CHF3 adsorbed on CH3-terminated Si(111), with one CH3 on each top Si atom, coverage 0.87 × 10¹⁴ cm⁻², molecular state by r2SCAN+rVV10 => deformation energy of the surface 0.00 eV, deformation energy of the adsorbate 0.00 eV, interaction energy of the deformed adsorbate and surface -0.18 eV, nonlocal dispersion term of the adsorption energy -0.11 eV, zero-point energy change on adsorption 0.01 eV, highest harmonic wavenumber of the adsorbate 3107 cm-1
(110) surface of tungsten with a 2×1 superstructure of oxygen in threefold hollows at half-monolayer coverage, N atom (in C2H6N; bonded to 2 C, and to 2 W of the surface) of the adsorbed product of the step Ti(NMe2)4 → Ti(NMe2)3* + NMe2*, adsorbed at an areal density of 0.88/nm² by RPBE ΔSCF on r2SCAN+rVV10 geometries (remark: its lab check passed, but had no case like this; the product may have lower forms) => core-level N 1s binding energy (from the Fermi level, calibrated to one measured line) 398.56 eV
4H-SiC (space group P63mc), S on C's site next to a vacancy of Si, 4H polytype, charge +1, spin 3/2, on the hexagonal site of Si and the quasi-cubic site of C, about Cs symmetry, nucleus: C with 4 Si at 1.88 to 1.90 Å, 2.91 Å from the atom with the most spin, mean of 2 alike by r2SCAN on HSE06 geometries (remark: a state with opposed spins is lower; the ground state is unsure; in a test radical the isotropic part was over 25% off the all-electron value) => isotropic ¹³C hyperfine coupling a 7.11 MHz, axial ¹³C hyperfine coupling b (A∥ = a + 2b) 1.56 MHz
Zn0.67Mg0.33O (wurtzite), Ge content 4.17% of cation sites, compensating cation vacancies 4.17% of cation sites, unstressed single-domain crystal, disorder represented by a single Zn28Mg16Ge2O48 quasirandom cell by r2SCAN (remark: not checked against measurements) => piezoelectric constant e33 1.48 C/m², piezoelectric constant e31 -0.54 C/m², piezoelectric constant e15 -0.41 C/m², piezoelectric constant e31,f of a clamped film -1.37 C/m²
aqueous-phase scission of the silicon–oxygen bond in Si(OSiH3)(OH)2-OSiH3 (a molecular model for SiO2) by the OH⁻ ion, microsolvated with 1 extra H2O, 1 mol·L⁻¹ etchant, associative (via adduct) by ωB97M-V/SMD//B3LYP-D4 (remark: this method missed its lab check; with so few waters the barrier may be far off) => gas-phase electronic part of the Gibbs energy barrier at 25 °C 19.8 kJ/mol, continuum solvation part of the Gibbs energy barrier at 25 °C 27.1 kJ/mol, zero-point part of the Gibbs energy barrier at 25 °C -1.5 kJ/mol, thermal enthalpy part of the Gibbs energy barrier at 25 °C -3.7 kJ/mol, entropic (-TΔS) part of the Gibbs energy barrier at 25 °C 9.9 kJ/mol
gaseous Fe(acac)2, name: bis(acetylacetonato)iron by G0W0@ωB97X-D3(BJ)//ωB97X-D3(BJ) (remark: not checked against measurements) => binding energy of occupied level 7 (counted from the highest, with levels of like energy grouped) 10.4 eV, binding energy of occupied level 8 (counted from the highest, with levels of like energy grouped) 10.6 eV, binding energy of occupied level 9 (counted from the highest, with levels of like energy grouped) 10.8 eV, binding energy of occupied level 10 (counted from the highest, with levels of like energy grouped) 11.1 eV, binding energy of occupied level 11 (counted from the highest, with levels of like energy grouped) 11.2 eV, binding energy of occupied level 12 (counted from the highest, with levels of like energy grouped) 11.6 eV
alpha-cristobalite SiO2 (101) surface carrying 4.9 × 10¹⁴ single silanols/cm², band of the O-H stretch of weakly hydrogen-bonded OH bonded to Si (the higher in wavenumber of 2 such; one mode per cell) at the reacting site after the step Zn-O-H* + HfCl4 → Zn-O-HfCl3* + HCl (earlier: ZnMe2 binds at O-H and loses Me as CH4, then H2O replaces the grafted group's Me with OH, releasing CH4), cell area 1.6 nm² by r2SCAN+rVV10 (remark: such values missed their lab check in r2SCAN+rVV10; the product may have lower forms; rough for a hydrogen-bonded group) => anharmonic wavenumber (Morse estimate) 3599 cm-1
SiH4* + Br* → SiH3* + HBr* on Si-terminated tetragonal WSi2(112) at a precoverage of 6.4 Br/nm², surface cell area 1.24 nm² by harmonic transition-state theory on rev-vdW-DF2 (remark: this method missed its lab check on clean surfaces' barriers; the surface itself rearranges; the layer rearranges into a higher form than its reference, and a lower one may exist; the layer has a lower arrangement that the search missed; the barrier may be too high, as the path starts above the reactants' lowest state) => log10 of the forward rate constant in s⁻¹ (200 °C, per site at unit coverages) -10.8, log10 of the forward rate constant in s⁻¹ (300 °C, per site at unit coverages) -6.8, log10 of the forward rate constant in s⁻¹ (400 °C, per site at unit coverages) -4.0
gaseous Fe(CO)5, name: pentacarbonyliron by binary-encounter-Bethe (BEB) theory on G0W0 levels//ωB97X-D3(BJ) (remark: not checked against measurements) => total electron-impact ionization cross section at 10 eV 0.289 Å², total electron-impact ionization cross section at 12 eV 0.795 Å², total electron-impact ionization cross section at 15 eV 1.50 Å², total electron-impact ionization cross section at 20 eV 4.30 Å², total electron-impact ionization cross section at 30 eV 9.95 Å², total electron-impact ionization cross section at 50 eV 15.6 Å²
Pt (space group Fm-3m), step along [010] on the (100) surface, unreconstructed, one layer high, from the vicinal (501) surface with terraces 9.8 Å wide by r2SCAN+rVV10 on rescaled PBEsol geometries (remark: such dipoles came out smaller than the few measured ones) => step dipole moment per period (positive if it lowers the work function) 0.198 D
(111) surface of aluminum, initially bare, with 10.9 hydrogen atoms added per square nanometer, recoil ejection of AlH from the surface, outward normal recoil of the whole AlH group, 3 Al-Al and 3 Al-H bonds to the surface, Al 1.58 Å below the highest atom, 0.83 nm² cell at 0 K by r2SCAN molecular dynamics (remark: not checked against measurements; the fragment may still share charge with the slab where its flight was stopped) => outward kinetic energy left to the AlH4 once it has escaped (estimated after a recoil of 4.123 eV) 0.01 eV
a-In–Ga–Zn–O with cation ratio In:Ga:Zn = 3:1:2, Zn atom (bonded to 4 O; 3.46 Å from the defect) at interstitial H (charge -1; as a hydroxyl; nearest metals Ga at 2.3 Å, Zn at 2.5 Å, In at 2.6 Å, In at 2.8 Å and Zn at 2.8 Å) by r2SCAN (remark: not checked against measurements; a learned potential made the glass; it may ionize in a larger cell; metals trap two of the electrons, and in HSE06 such forms are almost never as stable as charge +1; without the cell's charged background, about 0.2 eV higher per unit of positive charge; with the core hole its sign may differ) => initial-state Zn 1s binding-energy shift (relative to its element's mean in the defect-free film) 0.32 eV, initial-state Zn 1s binding-energy shift (relative to the same atom without the defect) -0.10 eV
gas-phase dissociation Co(MeCp)(C4H6) → Co(MeCp) + 1,3-C4H6, ligand: butadiene by ωB97M-V//ωB97X-D3(BJ) (remark: not checked against measurements) => bond dissociation energy at 0 K 2.29 eV
wurtzite GaN (space group P63mc), B on Ga's site next to Be on Ga's site, charge 0, spin 1/2, about Cs symmetry, nucleus: N with 1 B at 1.60 Å and 2 Ga at 2.01 Å, with the most spin by HSE06 => isotropic ¹⁴N hyperfine coupling a 33.0 MHz, axial ¹⁴N hyperfine coupling b (A∥ = a + 2b) 37.9 MHz, quadrupole coupling eQVzz/h of ¹⁴N 4.02 MHz, field-gradient asymmetry η 0.33, net spin on the atom (in its Voronoi cell) 0.812 electrons, net s spin on the atom (in its PAW sphere) 0.022 electrons
interstitial Mo atom in normal-density a-SiO2 generated by bond switching, q = +1 e, averaged over the simulation cells by r2SCAN (remark: the glass is a bond-switching model) => Bader charge of Mo (at the transition state of migration) 0.89 e, net spin moment (at the transition state of migration) 5 μB, distance from Mo to its nearest atom (at the transition state of migration) 2.28 Å, strain energy of the glass (at the transition state of migration) 0.48 eV
wurtzite AlN with B on 8.33% of the cation sites and Gd on 8.33% of the cation sites, stress-free, one quasi-random Al40B4Gd4N48 cell, uniform polarization reversal through the layered hexagonal structure by r2SCAN+rVV10 => spontaneous polarization (half the charge switched along c) 131.0 μC/cm², mean travel of the anions relative to the cations 1.170 Å, effective charge of an anion over its travel -2.96 e